r²SCAN predicts that Sr2AuGa2 (space group No. 12) has a DOS(E_F) (with SOC) of 0.55 per eV per atom. r²SCAN gives RhIr2Ga4 (space group No. 139) a DOS(E_F) (with SOC) of 0.42 per eV per atom. r²SCAN gives NpB6 (space group No. 221) a DOS(E_F) (with SOC) of 0.23 per eV per atom. r²SCAN predicts that SrBiO3 (space group R-3c) has a DOS(E_F) (with SOC) of 0.19 per eV per atom.